DFT results

When the reaction cyclo[CH2CH2CHCHCH]* → CpH* + H* on Al-terminated θ-CuAl2(001) is calculated with optB88-vdW//rev-vdW-DF2 (remark: the same calculation in rev-vdW-DF2 missed its lab check), the barrier height from the adsorbed reactant to the transition state is 1.11 eV.

When a vacancy of O next to a vacancy of O in monoclinic HfO2 (P21/c) (charge -1, spin 1/2, on the O site with 4 Hf at a mean 2.20 Å and the O site with 4 Hf at a mean 2.20 Å, about Ci symmetry, nucleus: O with 3 Hf at 2.05 to 2.10 Å, 2.05 Å from the atom with the most spin, mean of 2 alike) is calculated with r2SCAN on HSE06 geometries, the ¹⁷O quadrupole coupling constant is -0.71 MHz and the atomic spin population (Voronoi partitioning) is 0.017 electrons.

When a surface O atom (bonded to H and Zr, and to Ru of the adsorbate; 0.4 Å above the adsorbate-free surface's top heavy atom) beside intact adsorbed RuO4 on OH-terminated m-ZrO2(-111) (4.5 bridging OH nm⁻²) (adsorbate coverage of 0.75 per nm²) is calculated with r2SCAN+rVV10 (remark: a bond of the surface opens), the d_O-H is 0.96 Å, the d_O-Zr is 2.10 Å and the interatomic distance of the O-Ru bond (substrate to adsorbate) is 2.24 Å.

When a Si dangling bond (backed by two Si and one O) (charge -1; at the Si/SiO2 interface at the channel's upper face; nearest its centre are Si at 0.0 Å, O at 1.7 Å and Si at 2.4 Å) in a stack of HfO2/SiO2:N/Si(001) is calculated with PBEsol on HSE06 geometries (remark: atoms' shifts narrowly missed their lab check; one small model of the interface), the initial-state Si 2p BE with the defect minus that without it, for one atom 0.0 Å from the defect center is -1.00 eV, the initial-state O 1s BE with the defect minus that without it, for one atom 1.7 Å from the defect center is -0.70 eV, the defect-induced ΔEB(Si 2p) (initial state, averaged over 2 atoms 2.4 Å from the defect center) is -0.46 eV, the initial-state Si 2p BE with the defect minus that without it, for one atom 3.2 Å from the defect center is -0.39 eV, the initial-state O 1s BE with the defect minus that without it, for one atom 3.6 Å from the defect center is -0.06 eV and the defect-induced ΔEB(Si 2p) (initial state, averaged over 2 atoms 3.8 Å from the defect center) is -0.29 eV.

When interstitial Mn (Mn_i) in 4H-SiC is calculated with HSE06 hybrid DFT, the r_min(Mn–C), charge state q = +2 is 1.99 Å, the r_min(Mn–Si), charge state q = +1 is 2.10 Å, the r_min(Mn–C), charge state q = 0 is 1.93 Å and the r_min(Mn–C), charge state q = -1 is 1.88 Å.

When Cr-doped m-HfO2 (P21/c), 18.8 cat% Cr, with 4.69% compensating O vacancies (stress-free, Hf26Cr6O61 SQS supercell, one configuration) is calculated with r2SCAN+rVV10, the mean strain-clamped static permittivity, electronic plus ionic is 16.7, the smallest principal static relative permittivity, strain-clamped is 14.4, the intermediate principal clamped static permittivity ε^S is 17.5 and the greatest principal value of the static relative permittivity tensor at zero strain change is 18.3.

When the first transition state in the aqueous oxidation of the Si-Si bond of SiH2(OH)-SiH2F (a cluster model of silicon) by peracetic acid (3 further explicit waters, etchant at 1 mol/L, multistep oxidation; at this point: Si-O forms and H transfer) is calculated with ωB97M-V/SMD//B3LYP-D4, the Wiberg index of the scissile Si–Si bond to the leaving group is 0.93, the IAO net charge q(Si) of the central atom is 0.81 e and the charge of the departing Si atom in the intrinsic atomic orbital basis is 0.85 e.

We ran ωB97M-V//ωB97X-D3(BJ) on gaseous V(OH)4 (name: tetrahydroxovanadium) and found that its V 3d AO contribution to the excess-electron MO (optimized anion) is 70 %, its O 2p AO contribution to the excess-electron MO (optimized anion) is 24 %, its weight of the relaxed anion's excess-electron orbital outside the span of the occupied free-atom shells is 5 % and its excess-electron orbital RMS radius (optimised anion) is 1.2 Å.